Calculated properties

Within r2SCAN with hybrid band edges, an amorphous Sc0.6Sr0.4O0.79N0.34/4H-SiC stack (remark: a learned potential made the glass; this method failed a lab check: barrier for electrons) is found to have an electron barrier of 0.147 eV. a Sr(111)/Li2O(110) stack was studied in r2SCAN+rVV10 (remark: this method failed a lab check: a work of adhesion's change between two substrates), where its work of separation equals 0.67 J/m² and its work of adhesion (at most twice the metal's surface energy) equals 0.67 J/m². Within r2SCAN+rVV10, Cu(111) on TiO2-ended SrTiO3(001) (cubic perovskite structure) (remark: this method failed a lab check: a work of adhesion's change between two substrates) is found to have a work of separation of 1.02 J/m², a work of adhesion (at most twice the metal's surface energy) of 1.02 J/m² and a contact angle of 117 degrees. La_Ni at the NiSi(001)/Si(001) interface (incorporated dose: 0.56x10^14 at/cm2) was studied in r2SCAN (remark: another sort of site lies lower; the contact is strongly strained; an idealized interface; this method failed its lab check), where its segregation energy (from the interior of NiSi) equals -4.08 eV. Within r2SCAN+rVV10 with HSE06 band edges, 1L-InSe/1L-WSi2N4 is found to have an electron barrier from the lower sheet into the upper of -1.091 eV. BaZrO3(110) on top of BiScO3(010) was studied in r2SCAN+rVV10, where its work of separation equals 2.23 J/m² and its shortest distance across equals 2.01 Å. a Ta2C(10-10) contact on B4C(010) was studied in r2SCAN+rVV10 with HSE06 band edges (remark: this method failed a lab check: a barrier's change between two metals on one substrate), where its electron barrier equals 2.13 eV and its hole barrier equals 1.65 eV. the β-(AlxGa1−x)2O3 (x = 0.75)–β-(AlxGa1−x)2O3 (x = 0.125) heterointerface grown on β-Al1.25Ga0.75O3(−201) was studied in a dielectric-dependent hybrid+SOC (remark: this method failed a lab check: barrier for holes), where its hole barrier from the first layer into the second equals -0.381 eV. Within r2SCAN+rVV10 with HSE06 band edges, NaO(10-10) grown on RbCaF3(110) is found to have a valence offset (film less substrate) of 3.36 eV and a conduction offset (film less substrate) of -1.38 eV. Within r2SCAN with HSE06 band edges, the TaNi2/Ge(100) contact (remark: this method failed its lab check) is found to have an electron barrier of 0.56 eV and a hole barrier of 0.09 eV. a crystalline Zr3Nb/amorphous Al2O3 gate stack, interfacial oxygen 2 nm⁻² was studied in r2SCAN (remark: a learned potential made the glass), where its work function of the parted electrode equals 3.661 eV and its unrelaxed work of separation equals 3.347 J/m². Within r2SCAN+rVV10, SrS(100) on top of GaSb(100) is found to have a work of separation of 0.65 J/m², a shortest distance across of 2.46 Å and an interface dipole of -1.72 eV.